1. surface-hydroxylated m-ZrO2(-111) (4.5 OH_br/nm²), surface Zr atom (bonded to 8 O; 1.9 Å below the adsorbate-free surface's top heavy atom) beside intact adsorbed CF3COOH, adsorbed at a surface density of 0.75 × 10¹⁴ per cm²: r²SCAN+rVV10 (remark: at best metastable, as a reacted form is lower; a bond of the surface opens) minimum bond distance r_min(Zr–O) 2.08 Å, max. Zr-O bond distance 2.33 Å